First-principles data

gaseous MnCp(CO)(OH2), name: aqua(carbonyl)(cyclopentadienyl)manganese; G0W0@ωB97X-D3(BJ)//ωB97X-D3(BJ) (remark: not checked against measurements; a ground state's spin is unsure); binding energy of occupied level 19 (counted from the highest, with levels of like energy grouped): 17.6 eV; binding energy of occupied level 20 (counted from the highest, with levels of like energy grouped): 17.7 eV; binding energy of occupied level 21 (counted from the highest, with levels of like energy grouped): 17.9 eV; binding energy of occupied level 22 (counted from the highest, with levels of like energy grouped): 20.1 eV; binding energy of occupied level 23 (counted from the highest, with levels of like energy grouped): 22.1 eV; binding energy of occupied level 24 (counted from the highest, with levels of like energy grouped): 26.6 eV